First-principles data

| Formula | Symmetry | Functional | Atomic volume [Å³/atom] |
|---|---|---|---|
| orthorhombic SrLi2SiTe4 | I222 | HSE06 | 30.0 |
| monoclinic HfV2S2Se3Te | Cm | rVV10 | 22.4 |
| cubic MnRu2Sb | Fm-3m | OFR2 | 14.7 |
| cubic CsAsN2 | Fd-3m | PET-OMat-S (machine-learned potential) | 17.9 |